Calculated properties

Task: estimate the RPBE result for a sheet of W2Se3Te (+0.8% biaxial strain in its plane) (remark: doubtful).
Answer: valence band maximum below the vacuum level 4.7 eV

Task: estimate the rev-vdW-DF2 result for a freestanding sheet of PbGeO₂.
Answer: valence band maximum below the vacuum level 4.9 eV

Task: estimate the HSE06@PBE result for a freestanding sheet of ordered GaSe₀.₅S₀.₅ (in-plane εxx = εyy = -1%) (remark: doubtful).
Answer: valence band maximum below the vacuum level 6.6 eV

Q: What does GGA-PBE give for a freestanding sheet of ordered W₀.₅Mo₀.₅O₃ (in-plane εxx = εyy = +2.4%) (remark: doubtful)?
A: The valence band maximum below the vacuum level is 8.4 eV.

Q: What does GGA-PBEsol give for a freestanding sheet of Bi₃Sb₃SeS₂Te₆ (remark: doubtful)?
A: The valence band maximum below the vacuum level is 5.0 eV.

Q: What does r²SCAN give for a sheet of SnGeRhVTe6 (+4.8% biaxial strain in its plane) (remark: doubtful)?
A: The valence band maximum below the vacuum level is 5.5 eV.

Q: What does HSE give for a freestanding sheet of SnBr₂?
A: The valence band maximum below the vacuum level is 6.9 eV.

Q: What does GGA-PBE give for a freestanding sheet of B₂PN (+1.6% uniaxial strain along the shortest lattice vector, other dimensions fixed)?
A: The valence band maximum below the vacuum level is 5.2 eV.

Q: What does GGA-PBE give for a sheet of TaRhTe4?
A: The valence band maximum below the vacuum level is 4.4 eV.

Q: What does HSEsol give for a freestanding sheet of MoTe₂?
A: The valence band maximum below the vacuum level is 5.3 eV.

Task: estimate the DFT-LDA result for a freestanding sheet of GeSb₂Se₂Te₂ (remark: doubtful).
Answer: valence band maximum below the vacuum level 5.2 eV

Task: estimate the LAK result for a freestanding sheet of PbTe.
Answer: valence band maximum below the vacuum level 4.8 eV

Q: What does RPBE give for a freestanding sheet of LaOBiS₂?
A: The valence band maximum below the vacuum level is 5.1 eV.

Q: What does GGA-PBEsol give for a freestanding sheet of MoSeTe?
A: The valence band maximum below the vacuum level is 5.0 eV.

Task: estimate the vdW-DF-cx result for a sheet of GeSb2Te4 (remark: doubtful).
Answer: valence band maximum below the vacuum level 4.6 eV

Task: estimate the optB88-vdW result for a sheet of MoO2Br2 (+1% biaxial strain in its plane).
Answer: valence band maximum below the vacuum level 6.8 eV